When Lu$_2$Pd$_2$In in P4/mbm, tetragonal (structure optimized with r2SCAN) is calculated with HSE06 + Boltzmann transport with a constant mean free path (remark: not checked against measurements), the [ρ(B) − ρ(0)]/ρ(0) (orbital, B ⊥ J, mean of three axes, Bλ = 100 T nm) is 3.3 %, the [ρ(B) − ρ(0)]/ρ(0) (orbital, B ⊥ J, mean of three axes, Bλ = 1000 T nm) is 55 %, the longitudinal orbital magnetoresistance Δρ/ρ at Bℓ = 100 T nm, averaged over three axes is 1.2 % and the longitudinal orbital magnetoresistance Δρ/ρ at Bℓ = 1000 T nm, averaged over three axes is 13 %.
We ran HSE06 + Boltzmann transport with a constant mean free path on Al$_5$W in P6$_3$22, hexagonal (structure optimized with r2SCAN) (remark: not checked against measurements) and found that its [ρ(B) − ρ(0)]/ρ(0) (orbital, B ⊥ J, mean of three axes, Bλ = 100 T nm) is 0.65 %, its [ρ(B) − ρ(0)]/ρ(0) (orbital, B ⊥ J, mean of three axes, Bλ = 1000 T nm) is 21 %, its longitudinal orbital magnetoresistance Δρ/ρ at Bℓ = 100 T nm, averaged over three axes is 0.17 % and its longitudinal orbital magnetoresistance Δρ/ρ at Bℓ = 1000 T nm, averaged over three axes is 6.4 %.
We ran r2SCAN+SOC + Boltzmann transport with a constant mean free path on LiYGa$_4$ in P$\bar{6}$m2, hexagonal (structure optimized with r2SCAN) (remark: not checked against measurements) and found that its [ρ(B) − ρ(0)]/ρ(0) (orbital, B ⊥ J, mean of three axes, Bλ = 100 T nm) is 2.6 %, its [ρ(B) − ρ(0)]/ρ(0) (orbital, B ⊥ J, mean of three axes, Bλ = 1000 T nm) is 150 %, its longitudinal orbital magnetoresistance Δρ/ρ at Bℓ = 100 T nm, averaged over three axes is 0.27 % and its longitudinal orbital magnetoresistance Δρ/ρ at Bℓ = 1000 T nm, averaged over three axes is 5.6 %.
We ran LAK + Boltzmann transport with a constant mean free path on Nb3Se4 in P63/m (r2SCAN structure) (remark: not checked against measurements) and found that its [ρ(B) − ρ(0)]/ρ(0) (orbital, B ⊥ J, mean of three axes, Bλ = 100 T nm) is 1.4 %, its [ρ(B) − ρ(0)]/ρ(0) (orbital, B ⊥ J, mean of three axes, Bλ = 1000 T nm) is 54 %, its longitudinal orbital magnetoresistance Δρ/ρ at Bℓ = 100 T nm, averaged over three axes is 0.80 % and its longitudinal orbital magnetoresistance Δρ/ρ at Bℓ = 1000 T nm, averaged over three axes is 27 %.
We ran HSE06 + Boltzmann transport with a constant mean free path on fluorite-type PtSn$_2$ (structure optimized with r2SCAN) (remark: not checked against measurements) and found that its [ρ(B) − ρ(0)]/ρ(0) (orbital, B ⊥ J, mean of three axes, Bλ = 100 T nm) is 0.97 %, its [ρ(B) − ρ(0)]/ρ(0) (orbital, B ⊥ J, mean of three axes, Bλ = 1000 T nm) is 33 %, its longitudinal orbital magnetoresistance Δρ/ρ at Bℓ = 100 T nm, averaged over three axes is 0.49 % and its longitudinal orbital magnetoresistance Δρ/ρ at Bℓ = 1000 T nm, averaged over three axes is 8.3 %.
When LuAu4 in I4/m (r2SCAN structure) is calculated with LAK + Boltzmann transport with a constant mean free path (remark: not checked against measurements), the [ρ(B) − ρ(0)]/ρ(0) (orbital, B ⊥ J, mean of three axes, Bλ = 100 T nm) is 1.1 %, the [ρ(B) − ρ(0)]/ρ(0) (orbital, B ⊥ J, mean of three axes, Bλ = 1000 T nm) is 33 %, the longitudinal orbital magnetoresistance Δρ/ρ at Bℓ = 100 T nm, averaged over three axes is 0.78 % and the longitudinal orbital magnetoresistance Δρ/ρ at Bℓ = 1000 T nm, averaged over three axes is 22 %.
When NbO in Pm$\bar{3}$m, cubic (structure optimized with r2SCAN) is calculated with PBEsol + Boltzmann transport with a constant mean free path (remark: not checked against measurements), the [ρ(B) − ρ(0)]/ρ(0) (orbital, B ⊥ J, mean of three axes, Bλ = 100 T nm) is 1.2 %, the [ρ(B) − ρ(0)]/ρ(0) (orbital, B ⊥ J, mean of three axes, Bλ = 1000 T nm) is 33 %, the longitudinal orbital magnetoresistance Δρ/ρ at Bℓ = 100 T nm, averaged over three axes is 0.61 % and the longitudinal orbital magnetoresistance Δρ/ρ at Bℓ = 1000 T nm, averaged over three axes is 19 %.
When ZrTi$_2$Ga$_4$ in I4/mmm, tetragonal (structure optimized with r2SCAN) is calculated with LAK + Boltzmann transport with a constant mean free path (remark: not checked against measurements), the [ρ(B) − ρ(0)]/ρ(0) (orbital, B ⊥ J, mean of three axes, Bλ = 100 T nm) is 0.85 %, the [ρ(B) − ρ(0)]/ρ(0) (orbital, B ⊥ J, mean of three axes, Bλ = 1000 T nm) is 32 %, the longitudinal orbital magnetoresistance Δρ/ρ at Bℓ = 100 T nm, averaged over three axes is 0.31 % and the longitudinal orbital magnetoresistance Δρ/ρ at Bℓ = 1000 T nm, averaged over three axes is 9.3 %.
We ran r2SCAN+SOC + Boltzmann transport with a constant mean free path on ZrPd$_2$ in I4/mmm, tetragonal (structure optimized with r2SCAN) (remark: not checked against measurements; the lattice has imaginary phonons at 295 K in one or more functionals) and found that its [ρ(B) − ρ(0)]/ρ(0) (orbital, B ⊥ J, mean of three axes, Bλ = 100 T nm) is 1.0 %, its [ρ(B) − ρ(0)]/ρ(0) (orbital, B ⊥ J, mean of three axes, Bλ = 1000 T nm) is 34 %, its longitudinal orbital magnetoresistance Δρ/ρ at Bℓ = 100 T nm, averaged over three axes is 0.38 % and its longitudinal orbital magnetoresistance Δρ/ρ at Bℓ = 1000 T nm, averaged over three axes is 16 %.
When BaIrGe$_3$ in I4mm, tetragonal (structure optimized with r2SCAN) is calculated with r2SCAN+SOC + Boltzmann transport with a constant mean free path (remark: not checked against measurements), the [ρ(B) − ρ(0)]/ρ(0) (orbital, B ⊥ J, mean of three axes, Bλ = 100 T nm) is 0.67 %, the [ρ(B) − ρ(0)]/ρ(0) (orbital, B ⊥ J, mean of three axes, Bλ = 1000 T nm) is 27 %, the longitudinal orbital magnetoresistance Δρ/ρ at Bℓ = 100 T nm, averaged over three axes is 0.29 % and the longitudinal orbital magnetoresistance Δρ/ρ at Bℓ = 1000 T nm, averaged over three axes is 9.6 %.
When Sc$_2$AlSi$_2$ in P4/mbm, tetragonal (structure optimized with r2SCAN) is calculated with HSE06 + Boltzmann transport with a constant mean free path (remark: not checked against measurements), the [ρ(B) − ρ(0)]/ρ(0) (orbital, B ⊥ J, mean of three axes, Bλ = 100 T nm) is 1.7 %, the [ρ(B) − ρ(0)]/ρ(0) (orbital, B ⊥ J, mean of three axes, Bλ = 1000 T nm) is 28 %, the longitudinal orbital magnetoresistance Δρ/ρ at Bℓ = 100 T nm, averaged over three axes is 1.0 % and the longitudinal orbital magnetoresistance Δρ/ρ at Bℓ = 1000 T nm, averaged over three axes is 19 %.
When Hf$_2$Ge in I4/mcm, tetragonal (structure optimized with r2SCAN) is calculated with r2SCAN + Boltzmann transport with a constant mean free path (remark: not checked against measurements), the [ρ(B) − ρ(0)]/ρ(0) (orbital, B ⊥ J, mean of three axes, Bλ = 100 T nm) is 2.9 %, the [ρ(B) − ρ(0)]/ρ(0) (orbital, B ⊥ J, mean of three axes, Bλ = 1000 T nm) is 64 %, the longitudinal orbital magnetoresistance Δρ/ρ at Bℓ = 100 T nm, averaged over three axes is 1.1 % and the longitudinal orbital magnetoresistance Δρ/ρ at Bℓ = 1000 T nm, averaged over three axes is 15 %.
When Heusler LuPd$_2$Sn (structure optimized with r2SCAN) is calculated with HSE06 + Boltzmann transport with a constant mean free path (remark: not checked against measurements), the [ρ(B) − ρ(0)]/ρ(0) (orbital, B ⊥ J, mean of three axes, Bλ = 100 T nm) is 1.2 %, the [ρ(B) − ρ(0)]/ρ(0) (orbital, B ⊥ J, mean of three axes, Bλ = 1000 T nm) is 33 %, the longitudinal orbital magnetoresistance Δρ/ρ at Bℓ = 100 T nm, averaged over three axes is 0.80 % and the longitudinal orbital magnetoresistance Δρ/ρ at Bℓ = 1000 T nm, averaged over three axes is 21 %.
We ran LAK + Boltzmann transport with a constant mean free path on Li$_2$RhGa in F$\bar{4}$3m, cubic (structure optimized with r2SCAN) (remark: not checked against measurements) and found that its [ρ(B) − ρ(0)]/ρ(0) (orbital, B ⊥ J, mean of three axes, Bλ = 100 T nm) is 0.61 %, its [ρ(B) − ρ(0)]/ρ(0) (orbital, B ⊥ J, mean of three axes, Bλ = 1000 T nm) is 21 %, its longitudinal orbital magnetoresistance Δρ/ρ at Bℓ = 100 T nm, averaged over three axes is 0.21 % and its longitudinal orbital magnetoresistance Δρ/ρ at Bℓ = 1000 T nm, averaged over three axes is 5.3 %.
When Ba$_2$Nb$_5$O$_9$ in P4/mmm, tetragonal (structure optimized with r2SCAN) is calculated with r2SCAN+SOC + Boltzmann transport with a constant mean free path (remark: not checked against measurements), the [ρ(B) − ρ(0)]/ρ(0) (orbital, B ⊥ J, mean of three axes, Bλ = 100 T nm) is 0.69 %, the [ρ(B) − ρ(0)]/ρ(0) (orbital, B ⊥ J, mean of three axes, Bλ = 1000 T nm) is 49 %, the longitudinal orbital magnetoresistance Δρ/ρ at Bℓ = 100 T nm, averaged over three axes is 0.036 % and the longitudinal orbital magnetoresistance Δρ/ρ at Bℓ = 1000 T nm, averaged over three axes is 0.45 %.
We ran PBEsol + Boltzmann transport with a constant mean free path on rocksalt ScP in Fm$\bar{3}$m, cubic (structure optimized with r2SCAN) (remark: not checked against measurements) and found that its [ρ(B) − ρ(0)]/ρ(0) (orbital, B ⊥ J, mean of three axes, Bλ = 100 T nm) is 1.0 %, its [ρ(B) − ρ(0)]/ρ(0) (orbital, B ⊥ J, mean of three axes, Bλ = 1000 T nm) is 59 %, its longitudinal orbital magnetoresistance Δρ/ρ at Bℓ = 100 T nm, averaged over three axes is 0.089 % and its longitudinal orbital magnetoresistance Δρ/ρ at Bℓ = 1000 T nm, averaged over three axes is 1.7 %.
We ran PBEsol + Boltzmann transport with a constant mean free path on Zr$_5$CuSn$_3$ in P6$_3$/mcm, hexagonal (structure optimized with r2SCAN) (remark: not checked against measurements) and found that its [ρ(B) − ρ(0)]/ρ(0) (orbital, B ⊥ J, mean of three axes, Bλ = 100 T nm) is 3.6 %, its [ρ(B) − ρ(0)]/ρ(0) (orbital, B ⊥ J, mean of three axes, Bλ = 1000 T nm) is 64 %, its longitudinal orbital magnetoresistance Δρ/ρ at Bℓ = 100 T nm, averaged over three axes is 1.9 % and its longitudinal orbital magnetoresistance Δρ/ρ at Bℓ = 1000 T nm, averaged over three axes is 28 %.
We ran r2SCAN+SOC + Boltzmann transport with a constant mean free path on La3Os in Pnma (r2SCAN structure, axes c < a < b) (remark: not checked against measurements) and found that its [ρ(B) − ρ(0)]/ρ(0) (orbital, B ⊥ J, mean of three axes, Bλ = 100 T nm) is 5.8 %, its [ρ(B) − ρ(0)]/ρ(0) (orbital, B ⊥ J, mean of three axes, Bλ = 1000 T nm) is 120 %, its longitudinal orbital magnetoresistance Δρ/ρ at Bℓ = 100 T nm, averaged over three axes is 2.0 % and its longitudinal orbital magnetoresistance Δρ/ρ at Bℓ = 1000 T nm, averaged over three axes is 26 %.
We ran r2SCAN+SOC + Boltzmann transport with a constant mean free path on LaAlGe in I41md (r2SCAN structure) (remark: not checked against measurements) and found that its [ρ(B) − ρ(0)]/ρ(0) (orbital, B ⊥ J, mean of three axes, Bλ = 100 T nm) is 10 %, its [ρ(B) − ρ(0)]/ρ(0) (orbital, B ⊥ J, mean of three axes, Bλ = 1000 T nm) is 290 %, its longitudinal orbital magnetoresistance Δρ/ρ at Bℓ = 100 T nm, averaged over three axes is 2.2 % and its longitudinal orbital magnetoresistance Δρ/ρ at Bℓ = 1000 T nm, averaged over three axes is 23 %.
When auricupride (Cu$_3$Au) (structure optimized with r2SCAN) is calculated with r2SCAN+SOC + Boltzmann transport with a constant mean free path (remark: not checked against measurements), the [ρ(B) − ρ(0)]/ρ(0) (orbital, B ⊥ J, mean of three axes, Bλ = 100 T nm) is 2.1 %, the [ρ(B) − ρ(0)]/ρ(0) (orbital, B ⊥ J, mean of three axes, Bλ = 1000 T nm) is 43 %, the longitudinal orbital magnetoresistance Δρ/ρ at Bℓ = 100 T nm, averaged over three axes is 0.43 % and the longitudinal orbital magnetoresistance Δρ/ρ at Bℓ = 1000 T nm, averaged over three axes is 8.7 %.
We ran r2SCAN+SOC + Boltzmann transport with a constant mean free path on Li$_2$AgSn in Fm$\bar{3}$m, cubic (structure optimized with r2SCAN) (remark: not checked against measurements; the lattice has imaginary phonons at 295 K in one or more functionals) and found that its [ρ(B) − ρ(0)]/ρ(0) (orbital, B ⊥ J, mean of three axes, Bλ = 100 T nm) is 0.56 %, its [ρ(B) − ρ(0)]/ρ(0) (orbital, B ⊥ J, mean of three axes, Bλ = 1000 T nm) is 28 %, its longitudinal orbital magnetoresistance Δρ/ρ at Bℓ = 100 T nm, averaged over three axes is 0.26 % and its longitudinal orbital magnetoresistance Δρ/ρ at Bℓ = 1000 T nm, averaged over three axes is 12 %.
We ran HSE06 + Boltzmann transport with a constant mean free path on BaGa4 in I4/mmm (r2SCAN structure) (remark: not checked against measurements) and found that its [ρ(B) − ρ(0)]/ρ(0) (orbital, B ⊥ J, mean of three axes, Bλ = 100 T nm) is 5.3 %, its [ρ(B) − ρ(0)]/ρ(0) (orbital, B ⊥ J, mean of three axes, Bλ = 1000 T nm) is 77 %, its longitudinal orbital magnetoresistance Δρ/ρ at Bℓ = 100 T nm, averaged over three axes is 3.1 % and its longitudinal orbital magnetoresistance Δρ/ρ at Bℓ = 1000 T nm, averaged over three axes is 31 %.
We ran LAK + Boltzmann transport with a constant mean free path on Sc$_3$PbC in Pm$\bar{3}$m, cubic (structure optimized with r2SCAN) (remark: not checked against measurements) and found that its [ρ(B) − ρ(0)]/ρ(0) (orbital, B ⊥ J, mean of three axes, Bλ = 100 T nm) is 0.33 %, its [ρ(B) − ρ(0)]/ρ(0) (orbital, B ⊥ J, mean of three axes, Bλ = 1000 T nm) is 14 %, its longitudinal orbital magnetoresistance Δρ/ρ at Bℓ = 100 T nm, averaged over three axes is 0.076 % and its longitudinal orbital magnetoresistance Δρ/ρ at Bℓ = 1000 T nm, averaged over three axes is 1.8 %.
When CsCu$_4$Se$_3$ in P4/mmm, tetragonal (structure optimized with r2SCAN) is calculated with r2SCAN + Boltzmann transport with a constant mean free path (remark: not checked against measurements), the [ρ(B) − ρ(0)]/ρ(0) (orbital, B ⊥ J, mean of three axes, Bλ = 100 T nm) is 1.0 %, the [ρ(B) − ρ(0)]/ρ(0) (orbital, B ⊥ J, mean of three axes, Bλ = 1000 T nm) is 33 %, the longitudinal orbital magnetoresistance Δρ/ρ at Bℓ = 100 T nm, averaged over three axes is 0.24 % and the longitudinal orbital magnetoresistance Δρ/ρ at Bℓ = 1000 T nm, averaged over three axes is 3.5 %.